First-principles data

formula  system  functional  remark  integrated IR absorption intensity per cell, polarised along the surface normal [km/mol]
α-cristobalite SiO2(101) with 4.9 single silanols per nm²  band of the O-H stretch of OH bonded to Si (one mode per cell) at the reacting site after the step O-HfI3* + NH3 → O-HfI2(NH2)* + HI (earlier: HfI4 binds at O-H and loses I as HI), 1.6 nm² cell  PBEsol  not checked against measurements; another conformer than in r2SCAN+rVV10; the product may have lower forms  1.1